Calculated properties

Compound; System; Functional; Remark; Harmonic vibrational wavenumber ν̃ [cm^-1]
α-cristobalite SiO2(101) surface with 4.9 single silanol groups per nm²; "loss peak (mostly the O-H stretch of hydrogen-bonded OH bonded to Si; the 2nd highest in wavenumber of 3 such) in the infrared difference spectrum (after less before, reacting groups only, field normal to the surface, 20 cm-1 line width) of the step Si-O-H* + HfCl4 → Si-O-HfCl3* + HCl (earlier: SiCl4 binds at O-H and loses Cl as HCl, then H2O replaces the grafted group's Cl with OH, releasing HCl (three times)), 1.6 nm² cell"; r2SCAN+rVV10; "such values missed their lab check in r2SCAN+rVV10; the product may have lower forms"; 3493